Calculated properties

| crystal | symmetry | theory | bulk modulus B [GPa] |
|---|---|---|---|
| LaPd$_{2}$P$_{2}$ | P4/nmm | r2SCAN | 131 |